When Ge on Al's site in α-Al2O3 (R-3c) (net spin 1 μB at charge 0 and 0 μB at charge -1) is calculated with DD-r2SCAN (remark: one charge is never the lowest (negative U); such values missed their lab check), the Eem for electron capture at q = 0 (vertical, if radiative) is 1.79 eV, the vertical absorption energy for exciting an electron from the defect at charge -1 to the conduction band is 5.50 eV, the vertical optical emission energy, defect to valence band, charge -1 before capture is 4.65 eV and the vertical absorption energy for exciting a valence band electron to the defect at charge 0 is 8.36 eV.
When the protonolysis reaction AlH(CH3)2(g) + CH3SH(g) → Al(CH3S)(CH3)2(g) + H2(g) is calculated with ωB97M-V//ωB97X-D3(BJ), the κ_Eckart (highest TS, 100 °C) is 1, the κ_Eckart (highest TS, 200 °C) is 1, the κ_Eckart (highest TS, 300 °C) is 1 and the κ_Eckart (highest TS, 400 °C) is 1.
We ran r2SCAN+rVV10 on a loss peak (mostly the O-H stretch of OH bonded to Si) in the infrared difference spectrum (after less before, reacting groups only, field normal to the surface, 20 cm-1 line width) of the step O-SiMe3* + ZrCl4 → O-ZrCl3* + SiMe3Cl (earlier: SiMe3(NMe2) binds at O-H and loses NMe2 as HNMe2) on α-cristobalite SiO2(101) surface with 4.9 single silanol groups per nm² (cell covering 1.6 square nanometres) (remark: not checked against measurements; the product may have lower forms) and found that its magnitude of the negative IR difference peak per cell, as the intensity of one line of equal height is 1.1 km/mol.
When oxygen interstitial near the heterointerface of an amorphous Al2O3 film on amorphous SiO2 (3.4 Å inward from interface 1 in amorphous Al2O3, bonded to 1 O + 1 Si at q = +1 and to 2 Si at q = -2) is calculated with DFT-HSE06 (remark: one site in one model; includes a wider rearrangement of the stack; the defect moves or rebonds away from this site; not converged with the cell's size; an unsure charge correction; this method missed its lab check; includes rebonding), the ΔQ between the relaxed geometries of charge states 0 and -2 is 22.7 amu^½ Å.
We ran r2SCAN+rVV10 on a shorted capacitor of wurtzite AlN (0001) between Ru(0001) electrodes (8 cation planes thick, hcp Ru strained to fit the film, abrupt single-domain model, with 1 N added for each outermost cation at its top interface, polarized toward the top interface, planes counted from the interface that the polarization points away from) (remark: not checked against measurements) and found that its Fermi-level density of states of cation layer 1 is 0.0074 per eV per cation, its Fermi-level density of states of cation layer 2 is 0.00077 per eV per cation, its Fermi-level density of states of cation layer 3 is 7.9e-05 per eV per cation, its Fermi-level density of states of cation layer 4 is 8.8e-06 per eV per cation, its Fermi-level density of states of cation layer 5 is 9.5e-06 per eV per cation and its Fermi-level density of states of cation layer 6 is 9e-05 per eV per cation.
We ran r2SCAN+rVV10 on wurtzite AlN with Zn on 8.33% of the cation sites and Ti on 8.33% of the cation sites ((0001) film at +2% biaxial strain, one quasi-random Al40Zn4Ti4N48 cell, uniform polarization reversal through the layered hexagonal structure) and found that its cell volume per cation at the saddle point is 19.32 Å^3, its saddle-point c/a ratio is 1.361 and its calculated bandgap (at the transition state) is 1.4 eV.
When the gas-phase ligand exchange Ru(Me-amd)2(CO)2 + BCl3 → Ru(Me-amd)Cl(CO)2 + BCl2N(C(CH3)(NCH3))(CH3) (Me-amd: N,N'-dimethylacetamidinate) is calculated with PW6B95-D3(BJ)//ωB97X-D3(BJ) (remark: not checked against measurements), the ΔHTS (298 K, singlet, step 1 of 2, vs. separated reactants) is -61.4 kJ mol⁻¹.
We ran r2SCAN+rVV10//rev-vdW-DF2 on NbF5* → NbF4* + F* on Cl-precovered, Si-terminated NbSi2(10-12) (7.8 Cl/nm²) (1.53 nm² of surface per periodic cell) (remark: the same calculation in rev-vdW-DF2 missed its lab check on clean surfaces' barriers; the surface itself rearranges; the layer rearranges into a lower form than its reference; the layer has a lower arrangement that the search missed; counts from the reactant's rearranged layer) and found that its barrier height from the adsorbed reactant to the transition state is 0.27 eV.
When As on Si's site next to Se on Si's site in diamond cubic Si (Fd-3m) (charge 0, spin 1/2, about C3v symmetry, nucleus: Si with 3 Si at 2.33 to 2.34 Å and 1 Se at 2.41 Å, with the most spin, mean of 3 alike) is calculated with r2SCAN on HSE06 geometries (remark: probably depends on the cell's size), the spin density integrated over the atom's Voronoi cell is 0.108 electrons.
When the reaction W-O + H2S → W-SH + H-O of one molecule with one W-O bond in amorphous WO3 (at one 2.02 Å bond picked as typical, with the attacked W bonded to 5 O, and the leaving O to 2 W at an angle of 170° to the bond) is calculated with rev-vdW-DF2 on r2SCAN+rVV10 geometries (remark: not checked against measurements; a learned potential made the glass; other bonds change too; its cells are open ones, with large voids; the search is unsure in glasses with a metal), the energy of the unreacted molecule adjacent to the bond vs. the isolated molecule and guest-free glass is -0.69 eV.
We ran DFT-r2SCAN on Ag on Si's site in 4H-SiC (P63mc) (4H polytype, charge -3, on the Si site with 4 C at 1.88 to 1.89 Å, atom: C with 3 Si at 1.79 Å and 1 Ag at 2.14 Å, 2.1 Å from the defect) and found that its C Bader charge q (ground state) is -2.56 e and its Δq_Bader(C) relative to the pristine bulk is 0.17 e.
When a free-standing (100) film of 6 cation layers cut from non-polar orthorhombic (Pbcn) Hf0.5Zr0.5O2 (indexed on a 4.9 × 5.7 × 5.2 Å cell, Hf and Zr in alternate planes, with 1 × (O replaced by NH) on each face per 30 Å² cell) is calculated with r2SCAN+rVV10 (remark: not checked against measurements; it may have no barrier to the lower form; only metastable), the bond length averaged over cation layer 1 as counted from each of the two surfaces is 2.064 Å, the bond length averaged over cation layer 2 as counted from each of the two surfaces is 2.130 Å and the bond length averaged over cation layer 3 as counted from each of the two surfaces is 2.091 Å.
When He migration by the interstitial mechanism in WSi2 (I4/mmm) is calculated with r2SCAN+rVV10 on rescaled r2SCAN geometries (remark: not checked against measurements), the migration energy Em within the (001) plane excluding ZPE is 0.58 eV and the diffusion barrier in the (001) plane with r2SCAN zero-point correction is 0.52 eV.
We ran DFT-r2SCAN on a Zn atom (bonded to 3 O; to 4 O without the defect; 2.53 Å from the defect) at an O vacancy with one H 2.3 Å away (charge -1; as H on metal; the missing O was bonded to 2 Ga and 1 Zn; the metals nearest to the vacant site are Ga at 1.6 Å, Ga at 1.8 Å, Zn at 2.5 Å, Zn at 2.9 Å and Zn at 3.3 Å) in a-GaZnO (Ga:Zn = 1:5) (remark: such values missed their lab check; a learned potential made the glass; metals trap two of the electrons, and in HSE06 such forms are almost never as stable as charge +1) and found that its ⁶⁷Zn NMR quadrupolar coupling parameter C_Q is 45.5 MHz and its quadrupolar asymmetry parameter ηQ is 0.52.
We ran DD-RSH-CAM on interstitial Mn in gamma-InSe (R3m) (remark: a lower state may be missing; less sure for a partly filled d or f shell; this method missed its lab check) and found that its trap level Et − Ev (2+/0) is 1.28 eV and its trap depth Ec − Et (2+/0) is 0.17 eV.
When the reaction of the F⁻ anion with SiF3–OSi(OH)3 (model compound for SiO2) that cleaves the Si–O linkage in water (1 M etchant, 2 more waters treated explicitly, associative channel) is calculated with LC-ωPBE-D3(BJ)/SMD//B3LYP-D4 (remark: this method missed its lab check; no saddle was found, so a constrained structure stands in for it), the relative Gibbs energy of TS1 (Si-F formation, 25 °C, separated reactants taken as zero) is 8.8 kJ mol⁻¹.
When K migration by the vacancy mechanism in V2N (P-31m) (on V's site, paired with a vacancy of V, rich limits set by the pure elements or spontaneous vacancies, ignoring other compounds) is calculated with RPBE on r2SCAN geometries (remark: the same calculation in r2SCAN missed its lab check; diffusion in real samples may be far faster), the Q with thermal equilibrium vacancies (V-rich limit) is 4.18 eV and the Q with thermal equilibrium vacancies (N-rich limit) is 2.91 eV.
We ran HSE06 on r2SCAN geometries on a Zn atom (bonded to 4 O; 3.55 Å from the defect) at interstitial H (charge +1; as a hydroxyl; nearest metals Zn at 2.3 Å, Zn at 2.3 Å, Ga at 2.4 Å, Zn at 2.5 Å and Ga at 3.0 Å) in a-GaZnO (Ga:Zn = 1:1) (remark: such values missed their lab check; a learned potential made the glass) and found that its ⁶⁷Zn NMR quadrupolar coupling parameter C_Q is 39.5 MHz.
We ran r2SCAN on HSE06 geometries on Zr on Hf's site next to a vacancy of O in HfO2 (Pca21) (charge +1, spin 1/2, on the O site with 3 Hf at a mean 2.10 Å, about C1 symmetry, nucleus: O with 4 Hf at 2.09 to 2.34 Å, 4.46 Å from the atom with the most spin) (remark: the electron may be partly the host's own) and found that its spin density integrated over the atom's Voronoi cell is 0.063 electrons.
When As on N's site at the threading edge (a-type) dislocation in GaN (P63mc) (Burgers vector 1/3⟨11-20⟩, line along [0001], glide plane (1-100), core structure: 8 ring, one defect per 10.4 Å of line) is calculated with DFT-r2SCAN, the nearest-neighbor distance of As at the dislocation core, charge state 0 is 1.98 Å, the net atomic charge of As at the dislocation core from Löwdin population analysis, charge state 0 is 0.30 e, the distance of the lowest-energy site from the dislocation core centre, charge state 0 is 2.0 Å and the percentage excess in Voronoi volume, in the pristine core, at its preferred site in charge state 0 is 4.4 %.
When a bilayer of ZrSSe (S-Zr-Se from the bottom) on ZrS2 in AbC AcB stacking (sites lettered from the bottom, anions in capitals, strained to a common lattice) is calculated with r2SCAN+rVV10 (remark: not checked against measurements), the Ev(Γ) vs. top-surface vacuum level is -6.194 eV, the VBM weight on layer 1 from the bottom is 0.00 %, the VBM weight on layer 2 from the bottom is 100 %, the energy of the conduction band bottom at M with the top-side vacuum level set to zero is -5.283 eV, the CBM weight on layer 1 from the bottom is 92 % and the CBM weight on layer 2 from the bottom is 8 %.
We ran r2SCAN+rVV10 on the reaction B-O + HBr → B-Br + H-O of one molecule with one B-O bond in B- and P-doped silica glass with B:P:Si = 3:2:14 (simulated as Si28B6P4O75) (activated complex at one representative 1.35 Å bond, target B linked to 3 O, leaving-group O linked to 1 B and 1 Si at 142° to that bond) (remark: the glass is a bond-switching model; the highest of 2 saddles) and found that its imaginary frequency ν‡ with the rest of the glass network frozen is 309 cm-1, its r(B_attacked–O_leaving) is 1.54 Å, its B(attacked)–Br(molecule) distance is 2.54 Å, its separation between the incoming molecule's Br and the transferred H is 1.97 Å and its distance between the leaving-group oxygen and the transferring hydrogen is 1.05 Å.
When the protonolysis reaction WF5I(g) + HI(g) → WF4I2(g) + HF(g) is calculated with transition-state theory with Eckart tunneling on ωB97M-V//ωB97X-D3(BJ) (remark: this method missed its lab check on rates; part of the path wasn't followed, so the barrier may be higher), the log10(k∞/cm³ molecule⁻¹ s⁻¹) at 100 °C is -28.8, the log10(k∞/cm³ molecule⁻¹ s⁻¹) at 200 °C is -25.6, the log10(k∞/cm³ molecule⁻¹ s⁻¹) at 300 °C is -23.5 and the log10(k∞/cm³ molecule⁻¹ s⁻¹) at 400 °C is -21.9.
When a Zn atom (bonded to 5 O; 3.38 Å from the defect) at an O vacancy holding one H (charge +1; as H on metal; the missing O was bonded to 4 In; nearest metals In at 2.0 Å, In at 2.3 Å, In at 2.5 Å, In at 2.9 Å and Zn at 3.4 Å) in amorphous In-Zn oxide (In:Zn = 5:1) is calculated with HSE06 on r2SCAN geometries (remark: such values missed their lab check; a learned potential made the glass), the ⁶⁷Zn NMR quadrupolar coupling parameter C_Q is 25.7 MHz.